Simulation summary

The complex formed by a sulfur atom occupying a nitrogen lattice site and a cadmium atom occupying a gallium lattice site (S(N)–Cd(Ga)) in α-GaN (charge +1, spin 1/2, about C1 symmetry, nucleus: Ga with 4 N at 1.92 to 1.96 Å, 5.21 Å from the atom with the most spin) was studied in DD-PBE0 on HSE06 geometries (remark: the isotropic part lacks core polarization), where its isotropic ⁶⁹Ga hyperfine coupling a equals -30.2 MHz and its axial ⁶⁹Ga hyperfine coupling b (A∥ = a + 2b) equals 3.07 MHz.

The reaction La-O + H2 → La-H + H-O of one molecule with one La-O bond in La2Si2O7 glass (at one representative 2.43 Å La–O bond, attacked La coordinated by 8 O, leaving O by 1 Si and 2 La at 108° and 157° to that bond) was studied in PBE0-D3(BJ) on r²SCAN+rVV10 geometries (remark: barely checked against measurements; a learned potential made the glass; other bonds change too; probably about 0.2 eV too low, to judge by coupled cluster on molecules; the search is unsure in glasses with a metal; includes the molecule's move from another atom, where it may react more easily; the attacked bond doesn't fully break), where its activation barrier (from the molecule's lowest state beside the bond) equals 1.41 eV.

Within PBEsol on HSE06 geometries, the complex formed by a titanium atom occupying a gallium lattice site and a carbon atom occupying an oxygen lattice site (Ti(Ga)–C(O)) in beta-Ga2O3 (space group C2/m) (charge 0, spin 1/2, on the Ga site with 6 O at a mean 2.00 Å and the O site with 3 Ga at a mean 1.87 Å, about Cs symmetry, nucleus: Ga with 4 O at 1.83 to 1.87 Å, 3.32 Å from the atom with the most spin, mean of 2 alike) (remark: this charge is never the stable one) is found to have a quadrupole coupling eQVzz/h of ⁶⁹Ga of 13.3 MHz and a net spin on the atom (in its Voronoi cell) of 0.000 electrons.

aqueous-phase oxidative attack of H2O2 on the Ge–Ge bond of a Ge(OH)F2-GeH3 cluster representing germanium (with 3 more explicit water molecules and 1 mol dm⁻³ etchant, oxidation in more than one step, not the most favourable route found) was studied in r²SCAN-D4/SMD//B3LYP-D4 (remark: this method missed its lab check; ωB97M-V's barriers for Ge and SiGe are far above those from measured etch rates), where its Gibbs energy barrier at 25 °C (largest rise from the reactants or any minimum reached first) equals 59.1 kJ/mol.

An O atom (bonded to 4 Zn; to 5 Zn without the defect; 2.99 Å from the defect) at interstitial H (charge +1; as a hydroxyl; nearest metals Zn at 2.4 Å, Zn at 2.5 Å, Zn at 2.6 Å, Zn at 2.8 Å and Zn at 2.8 Å) in amorphous gallium zinc oxide with an atomic Ga:Zn ratio of 1:5 was studied in DFT (r2SCAN) (remark: not checked against measurements; a learned potential made the glass; without the cell's charged background, about 0.2 eV higher per unit of positive charge; with the core hole its sign may differ), where its initial-state O 1s binding-energy shift (relative to its element's mean in the defect-free film) equals -0.19 eV and its initial-state O 1s binding-energy shift (relative to the same atom without the defect) equals -0.01 eV.

the gas-phase ion-pair formation e⁻ + CuH(vtms) → Cu(vtms)⁺ (rearranged) + H⁻ + e⁻ (vtms: vinyltrimethylsilane) was studied in CCSD(T)//ωB97X-D3(BJ) (remark: not checked against measurements), where its thermochemical threshold energy at 0 K equals 8.25 eV.

Within r²SCAN on PBEsol geometries, molybdenum atoms randomly occupying aluminum lattice sites in CuAl2 (space group I4/mcm) (Al-site fraction 9%, overall site fraction 6.2/100) is found to have a rough share of the projected density of states at the Fermi level (on Cu) of 38 %, a rough share of the projected density of states at the Fermi level (on Al) of 24 % and a rough share of the projected density of states at the Fermi level (on Mo) of 38 %.

The band of the Si-H stretch of SiH bonded to three C (the lower in wavenumber of 2 such; one mode per cell) beside the reacting site before the step SiH4(g) → SiH3* + H* (at two bonded surface atoms (bare Si and bare C)) on otherwise H-passivated (11-20) surface of 4H-SiC (1.1 nm² surface cell) was studied in r²SCAN+rVV10, where its mean length of the stretching bonds equals 1.494 Å and its Cartesian force constant between the bond's two atoms (along the bond) equals 15.0 eV/Å².

A C atom (bonded to O and 2 C) of intact adsorbed hexafluoroacetylacetone (enol) on hydroxyl-covered m-HfO2(-111) with terminal OH at 2.3/nm², bridging OH at 2.3/nm² and H2O at 2.3/nm² (adsorbate coverage of 0.76 per nm²) was studied in r²SCAN on r²SCAN+rVV10 geometries (remark: at best metastable, as a reacted form is lower; a bond of the surface opens), where its Bader charge of C (ground state) equals 0.85 e, its Bader charge of C (with the core hole, counting its charge) equals -0.32 e and its adsorbate's gain of Bader electrons with the core hole (which overstates the charge transfer) equals 0.24.

Ni at the Σ5 (310)[001] symmetric tilt grain boundary in fcc Al (one solute atom per 1.01 nm²) was studied in RPBE (remark: the same calculation in r2SCAN missed its lab check; may depend on the cell's size), where its segregation energy from a substitutional site in bulk Al (negative if bound) (most stable site) equals -0.81 eV.

Within PBE0-D3(BJ)/SMD//B3LYP-D4, the aqueous scission of the germanium–silicon bond in Ge(OH)3-SiH3 (a molecular model for SiGe) by HF in the presence of H3O⁺ (with 3 extra water molecules treated explicitly, 1 mol L⁻¹ preassembled etchant, via an associative pathway) (remark: this method missed its lab check; ωB97M-V's barriers for Ge and SiGe are far above those from measured etch rates) is found to have a Gibbs energy barrier at 25 °C (largest rise from the reactants or any minimum reached first, even off the path) of 188.3 kJ/mol and a log10 of the Eyring rate per bond in s⁻¹ (25 °C, 1 mol/L of preassociated etchant) of -20.2.

Within LAK on r²SCAN geometries, an O atom (bonded to 1 In and 2 Ga; 2.71 Å from the defect) at an O vacancy (charge +2; the missing O was bonded to 2 In, 1 Ga and 1 Zn; nearest metals In at 2.3 Å, In at 2.5 Å, Ga at 2.5 Å, Zn at 2.5 Å and In at 3.3 Å) in a-InGaZnO (In:Ga:Zn = 1:2:1) (remark: such values missed their lab check; a learned potential made the glass) is found to have a quadrupole coupling C_Q of ¹⁷O of 5.22 MHz.